{"compound": "single W adatom on the Cu(100) surface alloy with 25 at.% Au in the outermost layer", "method": "r2SCAN+rVV10", "remark": "this method missed its lab check on metal adatoms; a lower site may have been missed; the adatom is metastable, as it's lower once it enters or rearranges the surface; the adatom is partly embedded, or the surface buckles under it; functionals disagree on its spin; the added element's arrangement is assumed", "adsorption energy from the free atom (negative if bound) [eV]": -3.465}
{"compound": "single F adatom on the Au(111) surface", "method": "RPBE", "remark": "not checked against measurements", "adsorption energy from the free atom (negative if bound) [eV]": -2.677}